Simulation summary

Compound  Space group  Theory  Formation enthalpy [eV per atom]
NaNbWO6  P1  r2SCAN meta-GGA  -2.5